First-principles data

Compound	Case	Method	Remark	Reverse activation energy from the adsorbed products [eV]
hydroxylated anatase TiO2(001) carrying 4.7 singly coordinated OH per nm²	etch step *Ti + *OH + HBr(g) → *Ti-Br + H2O(g) (HBr turning OH into H2O), 1.28 nm² cell	RPBE//r2SCAN+rVV10	not checked against measurements; a barrierless path may exist; a higher saddle may lie on the way; the saddle covers only a later part of the step; the saddle covers only part of the step	0.23